NbW2AlN4 (niobium tungsten aluminum nitride) [P3m1] was studied in v2-sregTM, where its average DOS within approximately ±0.2 eV of the Fermi level equals 0.413 states/eV per atom. The (010) surface of BaPtBi3 [Pmn21] (13.1 Å film) was studied in PBEsol, where its average DOS within approximately ±0.2 eV of the Fermi level equals 0.452 states/eV per atom. The (010) face of Nb-Mo compound NbMo4 [Fmmm] (slab thickness = 9.0 Å) was studied in N12, where its average DOS within approximately ±0.2 eV of the Fermi level equals 0.905 states/eV per atom. Within PBEsol, a slab model of the (100) surface of La-Au-Ga-Al compound LaAuGaAl2 (t_film ≈ 9 Å, surface ∥ parent {100}_tet, Sn replacing the outermost Al) is found to have an average DOS within approximately ±0.2 eV of the Fermi level of 0.426 states/eV per atom. Within optB88-vdW, the (110) surface of AgIn4 [I4/m] (14.6 Å film) (remark: doubtful: the k-mesh, or the interpolation on it, may be too coarse) is found to have an average DOS within approximately ±0.2 eV of the Fermi level of 0.455 states/eV per atom. Within r2SCAN, the (010) face of Pt-Ni-Cu compound PtNiCu3 [Imm2] (slab thickness = 5.3 Å) is found to have an average DOS within approximately ±0.2 eV of the Fermi level of 0.684 states/eV per atom, a spin polarization around the Fermi energy of -27.22 % and a max. atomic spin moment ms of 0.836 μB. The (110) surface of WCr [Pm-3m] (6.4 Å film) was studied in PBEsol, where its average DOS within approximately ±0.2 eV of the Fermi level equals 1.118 states/eV per atom. Within r2SCAN, the (11-20) face of HfTiN (hafnium titanium nitride) [P3m1] (slab thickness = 9.3 Å) is found to have an average DOS within approximately ±0.2 eV of the Fermi level of 0.703 states/eV per atom. Within HSE06, a (10-10) film of Mg5Bi (about 8 Å thick ({11-20} on the underlying hexagonal axes)) is found to have an average DOS within approximately ±0.2 eV of the Fermi level of 0.352 states/eV per atom. Within LDA, the (101) face of Y-Sc-Ag compound Y3ScAg2 [P4/mmm] (slab thickness = 13.6 Å) is found to have an average DOS within approximately ±0.2 eV of the Fermi level of 1.330 states/eV per atom. The (0001) face of Ba-Au-Bi compound BaAu3Bi3 [P63/m] (slab thickness = 4.8 Å) was studied in PBEsol (remark: doubtful), where its average DOS within approximately ±0.2 eV of the Fermi level equals 0.505 states/eV per atom. Within mBEEF, the (11-20) face of ordered Ta0.5Nb1.5CN [P-6m2] (slab thickness = 7.5 Å) is found to have an average DOS within approximately ±0.2 eV of the Fermi level of 0.595 states/eV per atom.